When a neutral Ge atom on Ga's site in clean GaSb(110) surface (surface supercell of 1.58 nm²) is calculated with HSE06-D3(BJ)//r²SCAN+rVV10 (remark: r2SCAN+rVV10 missed its lab check), the segregation energy from the sixth atomic layer to the top atomic layer (negative if favourable) is -0.74 eV, the segregation energy from the sixth atomic layer to the second atomic layer (negative if favourable) is -0.22 eV, the segregation energy from the sixth atomic layer to the third atomic layer (negative if favourable) is -0.18 eV and the segregation energy from the sixth atomic layer to the fourth atomic layer (negative if favourable) is -0.01 eV.
When a neutral Ga atom on In's site in clean InAs(110) surface (surface supercell of 1.57 nm²) is calculated with r²SCAN+rVV10 (remark: this method missed its lab check), the segregation energy from the sixth atomic layer to the top atomic layer (negative if favourable) is 0.04 eV, the segregation energy from the sixth atomic layer to the second atomic layer (negative if favourable) is -0.01 eV, the segregation energy from the sixth atomic layer to the third atomic layer (negative if favourable) is -0.01 eV and the segregation energy from the sixth atomic layer to the fourth atomic layer (negative if favourable) is -0.01 eV.
We ran rev-vdW-DF2//r²SCAN+rVV10 on a neutral Mg atom on Ga's site in clean GaP(110) surface (surface supercell of 1.25 nm²) (remark: r2SCAN+rVV10 missed its lab check) and found that its segregation energy from the sixth atomic layer to the top atomic layer (negative if favourable) is -0.23 eV, its segregation energy from the sixth atomic layer to the second atomic layer (negative if favourable) is -0.19 eV, its segregation energy from the sixth atomic layer to the third atomic layer (negative if favourable) is -0.03 eV and its segregation energy from the sixth atomic layer to the fourth atomic layer (negative if favourable) is -0.01 eV.